First-principles data

crystal; symmetry; case; functional; remark; result
CuLuS3Sr; Cmcm, No. 63; -; LDA; -; E_f -1.8 eV atom⁻¹
MgHgTe2; Pmn21; at 2 GPa; PET-MAD-S 1.6 (machine-learned potential); without LO-TO splitting; highest-frequency Γ mode without LO–TO splitting 283 cm-1